Simulation summary

formula  space group  case  theory  remark  result
tetragonal PtRhCo$_8$  P4/m  periodic 1/1 multilayer  r2SCAN  doubtful: it includes the strain energy of another functional's geometry  heat of formation -0.02 eV per atom
rhombohedral Sc$_4$Os$_3$Ru$_3$Co$_2$  R$\bar{3}$m  periodic 2/2 multilayer  MACE-MPA-0 (machine-learned potential)  -  heat of formation -0.35 eV per atom
orthorhombic InGaBiAs  Pmm2  periodic 1/1 multilayer  PET-MAD-S 1.6 (machine-learned potential)  -  elastic-constant Debye temperature T$_D$ 206.6 K
CsKTlGaPb2  Pm  2 + 2 superlattice  HSE06  -  computed energy band gap 0.00 eV